DFT results

ωB97X-D3(BJ) gives an intermediate in the insertion reaction SiHCl₃ + SiH₂ → SiH₃SiCl₃ in the gas phase (total spin 0, having both the existing and the new bonds) an entropy at 298 K and 1 bar relative to the separated reactants of -166.6 J/(mol K), a Si-H distance (shorter additional bond between the two reactants) of 1.90 Å, a Si-H Mayer bond order (shorter additional bond between the two reactants) of 0.26, a Si-H distance (longer additional bond between the two reactants) of 1.91 Å, a Si-H Mayer bond order (longer additional bond between the two reactants) of 0.26 and a total Hirshfeld charge on the first reactant's atoms of -0.10 e.

ωB97X-D3(BJ) predicts that an intermediate of the gas-phase protolysis NbBr5 + N2H4 → Nb(NH2NH)Br4 + HBr (singlet, whose only reacting bonds are the old H-N and the new Nb-N) has an entropy at 298 K and 1 bar relative to the separated reactants of -173.4 J/(mol K), a Br-H distance (additional bond between the two reactants) of 2.12 Å, a Br-H Mayer bond order (additional bond between the two reactants) of 0.27 and a total Hirshfeld charge on the first reactant's atoms of -0.33 e.

ωB97X-D3(BJ) predicts that the reactant complex of the gas-phase abstraction Pt(MeCp)(CH3)3 + CH3 → Pt(MeCp)(CH2)(CH3)2 + CH4 (doublet) has an entropy at 298 K and 1 bar relative to the separated reactants of -108.4 J/(mol K), a total Hirshfeld charge on the first reactant's atoms of -0.01 e and a net spin population on the first reactant's atoms of 0.03.

ωB97X-D3(BJ) (ωB97X-V for some structures) predicts that an intermediate in the gas-phase exchange of ligands between WOF₄ and Al(CH₃)₃ to give WO(CH₃)F₃ and Al(CH₃)₂F (total spin 0, having both the existing and the new bonds) has an entropy at 298 K and 1 bar relative to the separated reactants of -169.2 J/(mol K).

ωB97X-D3(BJ) gives an intermediate in the gas-phase exchange of ligands between NbCl₅ and Al(CH₃)₃ to give Nb(CH₃)Cl₄ and Al(CH₃)₂Cl (total spin 0, having both the existing and the new bonds) an entropy at 298 K and 1 bar relative to the separated reactants of -185.9 J/(mol K), a Nb-H distance (additional bond between the two reactants) of 2.30 Å, a Nb-H Mayer bond order (additional bond between the two reactants) of 0.13 and a total Hirshfeld charge on the first reactant's atoms of 0.03 e.

ωB97X-D3(BJ) gives the reactant complex of the gas-phase abstraction Ru(PhEt)(chd) + OH → Ru(cyclo[C(CHCH3)CHCHCHCHCH])(chd) + H2O (doublet; PhEt: ethylbenzene, chd: 1,3-cyclohexadiene) an entropy at 298 K and 1 bar relative to the separated reactants of -124.2 J/(mol K), a Ru-O distance (additional bond between the two reactants) of 1.96 Å, a Ru-O Mayer bond order (additional bond between the two reactants) of 0.81, a total Hirshfeld charge on the first reactant's atoms of 0.31 e and a net spin population on the first reactant's atoms of 0.97.

ωB97X-D3(BJ) gives the product complex of the gas-phase protolysis NiCp2 + HCl → NiCpCl + CpH (triplet electronic state) an entropy at 298 K and 1 bar relative to the separated reactants of -106.5 J/(mol K), a total Hirshfeld charge on the first reactant's atoms of 0.30 e and a net spin population on the first reactant's atoms of 1.89.

ωB97X-D3(BJ) gives an intermediate of the gas-phase ligand exchange TiCpCl3 + Al(CH3)3 → Ti(CH3)CpCl2 + Al(CH3)2Cl (total spin 0, having both the existing and the new bonds) an entropy at 298 K and 1 bar relative to the separated reactants of -211.3 J/(mol K), a Ti-Al distance (additional bond between the two reactants) of 2.96 Å, a Ti-Al Mayer bond order (additional bond between the two reactants) of 0.12 and a total Hirshfeld charge on the first reactant's atoms of 0.04 e.

ωB97X-D3(BJ) predicts that the reactant complex of the gas-phase reaction HfCp2Cl2 + SiH3OH → Hf(OSiH3)Cp2Cl + HCl (singlet; second reactant: a molecular model of a lone silanol, in its smallest model; surface modeled: silica) has an entropy at 298 K and 1 bar relative to the separated reactants of -149.2 J/(mol K) and a total Hirshfeld charge on the first reactant's atoms of 0.07 e.

ωB97X-D3(BJ) predicts that the product complex of the gas-phase ligand exchange Ru(Me-amd)2(CO)2 + BH3 → RuH(Me-amd)(CO)2 + BH2N(C(CH3)(NCH3))(CH3) (singlet; Me-amd: N,N'-dimethylacetamidinate) has an entropy at 298 K and 1 bar relative to the separated reactants of -205.8 J/(mol K), a Ru-B distance (additional bond between the two reactants) of 2.58 Å, a Ru-B Mayer bond order (additional bond between the two reactants) of 0.28, a Ru-H distance (additional bond between the two reactants) of 1.78 Å, a Ru-H Mayer bond order (additional bond between the two reactants) of 0.34 and a N-B distance (additional bond between the two reactants) of 1.55 Å.

ωB97X-D3(BJ) (ωB97X-V for some structures) gives the reactant complex of the gas-phase reaction Ru(C6H6) + Si(OH)3(Si(OH)3) → Ru(Si(OH)3)2(C6H6) (triplet; second reactant: a molecular model of an oxygen vacancy, which is an Si-Si bond; surface modeled: silica) an entropy at 298 K and 1 bar relative to the separated reactants of -165.6 J/(mol K).

ωB97X-D3(BJ) gives the reactant complex of the gas-phase oxidative addition Mo(CO)5 + Si2H6 → Mo(SiH3)2(CO)5 (singlet) an entropy at 298 K and 1 bar relative to the separated reactants of -151.3 J/(mol K), a Mo-H distance (additional bond between the two reactants) of 1.84 Å, a Mo-H Mayer bond order (additional bond between the two reactants) of 0.34 and a total Hirshfeld charge on the first reactant's atoms of 0.02 e.